First-principles data

According to r2SCAN meta-GGA, WMo3 (Cmmm, no. 65) (-4.5% uniaxial strain along [010]) has a density of states N(E) averaged over approximately E_F ± 0.2 eV of 0.565 states/eV per atom, an avg. Fermi velocity v_F of 7.583 10⁵ m/s and a stress along the uniaxial loading direction (positive for tension) of -14.35 GPa. According to DFT (PBE), VNbCSi (R3m, no. 160) (-1.5% biaxial strain in the (0001) plane) has a density of states N(E) averaged over approximately E_F ± 0.2 eV of 0.934 states/eV per atom, an avg. Fermi velocity v_F of 3.320 10⁵ m/s, an energy relative to the unstrained structure of 4.825 meV atom⁻¹ and a direction-averaged in-plane stress σ_ip (positive for tension) of -3.748 GPa. At the DFT (PBE) level, AuCuSn8 (C222) (+1% biaxial strain in the (001) plane, other dimensions held) shows a density of states N(E) averaged over approximately E_F ± 0.2 eV of 0.457 states/eV per atom and an energy relative to the unstrained structure of 1.350 meV atom⁻¹. At the PW91 level, HfZrVO6 (P3m1, no. 156) shows a density of states N(E) averaged over approximately E_F ± 0.2 eV of 0.344 states/eV per atom, a DOS spin polarization near E_F of 100 % and a largest atomic spin magnetic moment of 1.057 μ_B. According to SCAN, bcc W has a density of states N(E) averaged over approximately E_F ± 0.2 eV of 0.407 states/eV per atom and an avg. Fermi velocity v_F of 8.799 10⁵ m/s. At the DFT (PBE) level, ZrTi3Si2Ge2 (Pm, no. 6) shows a density of states N(E) averaged over approximately E_F ± 0.2 eV of 0.321 states/eV per atom. At the r2SCAN meta-GGA level, MoReS2Te2 (P-6m2) (at 6 GPa) shows a density of states N(E) averaged over approximately E_F ± 0.2 eV of 0.429 states/eV per atom. At the vdW-DF-cx level, AlB3P4 (Imm2, no. 44) (remark: doubtful) shows a density of states N(E) averaged over approximately E_F ± 0.2 eV of 0.048 states/eV per atom. At the DFT (PBEsol) level, OsTcO6 (P4/mmm, no. 123) (at 16 GPa) shows a density of states N(E) averaged over approximately E_F ± 0.2 eV of 0.270 states/eV per atom. At the rev-vdW-DF2 level, Ga2AsCl (Pmn2_1, no. 31) (+1.12% shear strain between [001] and [010]) shows a density of states N(E) averaged over approximately E_F ± 0.2 eV of 0.054 states/eV per atom. According to DFT (PBE), Co2Ni2GeSi3 (Pm) (+1.6% biaxial strain in the (001) plane) has a density of states N(E) averaged over approximately E_F ± 0.2 eV of 0.383 states/eV per atom, an energy relative to the unstrained structure of 5.386 meV atom⁻¹ and a direction-averaged in-plane stress σ_ip (positive for tension) of 4.364 GPa. According to LAK, TiTaW2N4 (P2/m, no. 10) (at 2.5 GPa) has a density of states N(E) averaged over approximately E_F ± 0.2 eV of 0.504 states/eV per atom. According to DFT (PBE), PtNiGe (I-4m2, no. 119) (-2.25% biaxial strain in the (001) plane) has a density of states N(E) averaged over approximately E_F ± 0.2 eV of 0.366 states/eV per atom, an avg. Fermi velocity v_F of 7.971 10⁵ m/s, an energy relative to the unstrained structure of 7.330 meV atom⁻¹ and a direction-averaged in-plane stress σ_ip (positive for tension) of -3.123 GPa. At the DFT (PBE) level, AuCuAl4 (I422) shows a density of states N(E) averaged over approximately E_F ± 0.2 eV of 0.339 states/eV per atom. At the r2SCAN meta-GGA level, Hf2Ta3C5 (R-3m, no. 166) shows a density of states N(E) averaged over approximately E_F ± 0.2 eV of 0.255 states/eV per atom. At the PBE+D3(BJ) level, ZrMoSe2Te2 (Cm, no. 8) (+2% uniaxial strain along [001]) shows a density of states N(E) averaged over approximately E_F ± 0.2 eV of 0.563 states/eV per atom, an energy relative to the unstrained structure of 2.609 meV atom⁻¹ and a stress along the uniaxial loading direction (positive for tension) of 1.732 GPa. According to DFT-LDA, AgGaSSe (Amm2, no. 38) has a density of states N(E) averaged over approximately E_F ± 0.2 eV of 0.201 states/eV per atom and an avg. Fermi velocity v_F of 9.101 10⁵ m/s. At the DFT (PBEsol) level, Ag2CuIn (P3m1) (+2.25% shear strain between [11-20] and [0001]) shows a density of states N(E) averaged over approximately E_F ± 0.2 eV of 0.286 states/eV per atom, an avg. Fermi velocity v_F of 10.18 10⁵ m/s, an energy relative to the unstrained structure of 0.852 meV atom⁻¹ and a shear stress τ of 0.769 GPa. According to r2SCAN meta-GGA, PdCoSi4 (R-3m, no. 166) (at 10 GPa) has a density of states N(E) averaged over approximately E_F ± 0.2 eV of 0.172 states/eV per atom. According to DFT (PBEsol), AuNiO2 (P-4m2, no. 115) (+2.4% uniaxial strain along [110]) has a density of states N(E) averaged over approximately E_F ± 0.2 eV of 0.652 states/eV per atom, an energy relative to the unstrained structure of 0.971 meV atom⁻¹ and a stress along the uniaxial loading direction (positive for tension) of 1.198 GPa. According to DFT (PBEsol), TaNbN2 (Imm2, no. 44) (+2.4% biaxial strain in the (001) plane) has a density of states N(E) averaged over approximately E_F ± 0.2 eV of 0.055 states/eV per atom, an energy relative to the unstrained structure of 28.03 meV atom⁻¹ and a direction-averaged in-plane stress σ_ip (positive for tension) of 17.29 GPa. At the rev-vdW-DF2 level, CdSiS2 (P-6m2) (remark: doubtful) shows a density of states N(E) averaged over approximately E_F ± 0.2 eV of 0.049 states/eV per atom. At the PBE+D3(BJ) level, AuBiSe2 (P3m1, no. 156) shows a density of states N(E) averaged over approximately E_F ± 0.2 eV of 0.255 states/eV per atom and an avg. Fermi velocity v_F of 4.114 10⁵ m/s. According to GFN1-xTB (tight binding), NbMoS2Se2 (P3m1, no. 156) has a density of states N(E) averaged over approximately E_F ± 0.2 eV of 0.779 states/eV per atom.